Calculated properties

ωB97M-V/C-PCM//B3LYP-D4 gives the Si–Ge bond-breaking step in the wet etching of SiGe (modeled by the Si(GeH3)(OH)2-GeH3 cluster) by aqueous HF with acetic acid (3 further explicit waters, etchant at 1 mol/L, its parts already together, associative path) (remark: this method missed its lab check; the change with temperature is unreliable; ωB97M-V's barriers for Ge and SiGe are far above those from measured etch rates) a log10 of the Eyring rate per bond in s⁻¹ (80 °C, 1 mol/L of preassociated etchant) of 2.2. RPBE//rev-vdW-DF2 gives O2 adsorbed on a (0001) ruthenium surface already carrying 1.9 acetylacetonate groups per square nanometer (1.59 nm² cell, acac: acetylacetonate) (remark: the same calculation in rev-vdW-DF2 missed its lab check on clean surfaces; an adsorbed state may be short-lived) an adsorption energy (negative if bound) of -1.41 eV. LC-ωPBE-D3(BJ)/SMD//B3LYP-D4 with no outer waters gives the aqueous equilibrium [In(H2O)6]³⁺ + C4H2O4²⁻ ⇌ [In(C4H3O4)(OH)(H2O)4]⁺ + H2O (ligand, in any protonation state: maleate) (remark: the same calculation in ωB97M-V/SMD missed its lab check; the method's mean absolute error on like measurements is 8.8 log units) a log10 of the binding constant at 25 °C of 16.0. scalar-relativistic MP2 predicts that an isolated neutral Kr–Hg atom pair (lowest electronic state found, spin-unrestricted) (remark: unlike r2SCAN's) has a net number of unpaired spins (0.6 Å apart) of 0.00 and a net number of unpaired spins (0.7 Å apart) of 0.00. GGA-PBEsol predicts that a 2-atom Sn cluster on bare θ-TaN(0001), ending in Ta (lowest flat-lying form) has a shortest Sn-Sn distance within the cluster of 3.01 Å, a shortest distance to a surface Ta atom of 2.84 Å, a net Bader charge on the cluster of -0.34 e, a net Hirshfeld spin moment on the cluster of 0.0 μB and an adhesion energy against the free cluster frozen in this shape (positive if bound) of 7.24 eV. LDA gives perovskite SrTiO3 with 2 interstitial H and 1 Sr vacancy in 4 formula units (lowest arrangement found, stress-free, space group Cm, pseudocubic axes a ≤ b ≤ c) (remark: the same calculation in r2SCAN+rVV10 missed its lab check; the cell is polar, so this may be a frozen ferroelectric's response; omits the quantum motion that keeps real SrTiO3 non-polar) a soft-mode frequency along a of 40 cm-1, a soft-mode frequency along b of 120 cm-1, a soft-mode frequency along c of 69 cm-1, a soft-mode share of the ionic permittivity along a of 0.96, a soft-mode share of the ionic permittivity along b of 0.12 and a soft-mode share of the ionic permittivity along c of 0.14. r²SCAN + Landauer transport gives the Σ49 (853)[-111] symmetric tilt grain boundary in bcc Mo (remark: this method missed its lab check; may not be converged) a specific resistance of 0.832 fΩ m², a mean electron reflection probability of 49.8 % and a Landauer conductance per area of 0.5988 ×10¹⁵ S/m². r²SCAN gives (Zn, Zr)-codoped w-GaN with Zn on 12.5% and Zr on 12.5% of cation sites (stress-free, one quasi-random Ga36Zn6Zr6N48 cell, single domain) (remark: not checked against measurements) a piezoelectric constant e33 of 1.56 C/m², a piezoelectric constant e31 of -0.57 C/m², a piezoelectric constant e15 of -0.26 C/m² and a piezoelectric constant e31,f of a clamped film of -1.18 C/m². PBE0-D3(BJ) gives the gas-phase reaction Ti(NMe2)(OH)3 → Ti(OH)3 + NMe2 a Ti-N distance to the leaving ligand in the reactant of 1.874 Å, a total Wiberg-Mayer bond order to the leaving ligand of 1.04, a relaxed force constant of the bond that breaks of 344 N/m, a Bader charge on the leaving ligand in the reactant of -0.46 e and an electronic dissociation energy to unrelaxed fragments of 338 kJ/mol. r²SCAN+rVV10 gives a loss peak (mostly the Ge-H stretch of GeH bonded to three Ge) in the infrared difference spectrum (after less before, reacting groups only, field normal to the surface, 20 cm-1 line width) of the step AsH3(g) + H* → AsH2* + H2(g) (at a surface Ge atom) on H-covered Ge(111) (1.2 nm² cell) (remark: the product may have lower forms) a harmonic wavenumber of 2044 cm-1. HSE06 ΔSCF on r²SCAN geometries predicts that Ge on Si's site next to interstitial Si in diamond cubic Si [Fd-3m] (charge +2, atom: Ge with 5 Si at 2.40 to 2.80 Å, part of the defect) (remark: such values missed their lab check; one k-point can split like atoms by about 0.3 eV) has a core-level Ge 2p binding-energy shift (relative to Ge on Si's site at charge 0) of 0.85 eV. r²SCAN predicts that 1/2[1-10](111) slip in Cu3Pt [#221] (between atomic planes 2.13 Å apart) has a slip vector length of 2.605 Å. r²SCAN ΔSCF on r²SCAN+rVV10 geometries gives a C atom (bonded to 2 H and 2 C; one of 2 alike) of intact adsorbed trimethyl(pyrrolidino)silane on amorphous HfO2 with 6.7 OH per nm² (coverage 0.84 per nm²) (remark: its lab check passed, but had no case like this; one small patch, and a learned potential made the glass) a core-level C 1s binding energy (from the vacuum level of the adsorbate-free surface, calibrated to one measured line) of 289.51 eV. r²SCAN predicts that a tungsten dopant on a ruthenium site (WRu) in Ru2Al3 [#139] (remark: not checked against measurements) has a formation energy relative to that of W's most stable site (extreme Ru-rich limit, where a native defect costs no energy) of 3.77 eV, a formation energy relative to that of W's most stable site (extreme Al-rich limit, where a native defect costs no energy) of 0.21 eV and a formation energy relative to that of W's most stable site (chemical potentials midway between their two extremes) of 1.99 eV. r²SCAN+rVV10 gives the reaction O-H* + Ru(EtCp)(dmpd) → O-Ru(dmpd)* + EtCpH (Ru(EtCp)(dmpd) = (2,4-dimethylpentadienyl)(ethylcyclopentadienyl)ruthenium) on β-Si3N4(0001) surface terminated with 6.0 OH nm⁻² and 6.0 NH nm⁻² (1.50 nm² cell) (remark: the slab has a lower form) a H-C distance at the transition state (a bond that the reaction forms) of 1.12 Å, a Ru-O distance at the transition state (a bond that the reaction forms) of 2.99 Å, a O-H distance at the transition state (a bond that the reaction breaks) of 1.91 Å and a lower bound on the transition state's imaginary frequency of 149 cm-1. ωB97M-V//ωB97X-D3(BJ) predicts that gaseous AlH2(SiMe3) (name: dihydrido(trimethylsilyl)aluminium) has a Al 3p share of the extra electron's orbital in the relaxed anion of 78 %, a Al 3s share of the extra electron's orbital in the relaxed anion of 8 % and a root-mean-square radius of the extra electron's orbital in the relaxed anion of 2.3 Å. harmonic transition-state theory on RPBE//rev-vdW-DF2 gives CH2C(a) → CH2(a) + C(a), CoAl(110), Al/Co termination a log10 of the forward rate constant in s⁻¹ (200 °C) of -9.0, a log10 of the forward rate constant in s⁻¹ (300 °C) of -5.1 and a log10 of the forward rate constant in s⁻¹ (400 °C) of -2.5. PBE0-D3(BJ)//ωB97X-D3(BJ) predicts that electron-attachment-induced NH3 loss from gas-phase InH2(NH3) giving InH2⁻ (remark: not checked against measurements) has a thermochemical threshold energy at 0 K of -0.73 eV. rev-vdW-DF2 predicts that the reaction Al(CH3)2Br* → Al(CH3)Br* + CH3* on Al/Sc-terminated Al3Sc(111) (remark: this method puts whole depositions too far uphill) has a reaction energy (each species adsorbed separately) of -0.15 eV. r²SCAN+rVV10 predicts that initially bare Cu(110), after adsorbing 1.4 N per nm² (0.72 nm² cell) has a mean Bader charge before the modification (surface Cu bonded to 1 N of the added atoms) of -0.01 e, a mean Bader charge after the modification (surface Cu bonded to 1 N of the added atoms) of 0.23 e, a mean length of the intact back bonds to Cu before the modification (surface Cu bonded to 1 N of the added atoms) of 2.484 Å and a mean length of the intact back bonds to Cu after the modification (surface Cu bonded to 1 N of the added atoms) of 2.518 Å. rev-vdW-DF2 gives the band of the Si-O stretch of OH bonded to Si (mixed with the torsion of OH bonded to Si; motion of the slab's own bonds; 2 modes per cell) at the reacting site after the step O-H* + Hf(NEtMe)4 → O-Hf(NEtMe)3* + HNEtMe on α-cristobalite SiO2(101) with 4.9 single silanols per nm² (1.6 nm² cell) (remark: not checked against measurements; the product may have lower forms) an infrared intensity (per cell, field normal to the surface) of 51 km/mol. one-shot HSE06 on r²SCAN+rVV10 orbitals and geometries gives an unsupported 16-cation-layer slab model of the rutile (P42/mnm) GeO2 (001) surface (bare) (remark: not checked against measurements; the k-mesh can miss a band edge) an electron affinity (from the bulk band edge, mean of both faces) of 4.34 eV. r²SCAN+rVV10 gives MoCl5 adsorbed on a full inhibitor layer of pyrrole (bound by pyrrole → C4H4N* + ½ H2; 4.7 per nm²) on clean tungsten (110) surface (1.48 nm² cell) (remark: the adsorbed precursor is ionized, so this holds only at about one per cell) a shortest distance from the molecule's Cl to an inhibitor's H of 2.33 Å, a height of the precursor's Mo above the undisturbed layer's top heavy atom of 0.8 Å and a net Bader charge of the adsorbed molecule of -0.93 e. r²SCAN+rVV10 predicts that the reaction RuO4 → RuO3* + O* at a full inhibitor layer of butylamine (bound by BuNH2 → C4H10N* + ½ H2; 5.6 per nm²) on bare TiN(100) (1.78 nm² cell) (remark: an unconfirmed saddle; other bonds change too; the inhibitors move aside, over an unknown barrier) has a Bader charge of the reacting Ti atom at the transition state of 2.13 e, a Bader charge of the reacting Ru atom at the transition state of 1.61 e and a Bader charge of the reacting O atom at the transition state of -1.10 e.